Simulation summary

Formula & Symmetry & Case & Theory & ⁶⁷Zn quadrupolar coupling constant C$_Q$ [MHz] & Spin-up minus spin-down electron count in the atom's Voronoi cell [electrons] \\
\hline
wurtzite zinc(II) oxide & P6$_3$mc & V$_{\mathrm{Zn}}$-S$_{\mathrm{O}}$ complex, charge +1, spin 1/2, about C1 symmetry, nucleus: Zn with 3 O at 1.95 to 1.96 Å and 1 S at 2.42 Å, 2.42 Å from the atom with the most spin & PBEsol on HSE06 geometries & 23.2 & 0.015 \\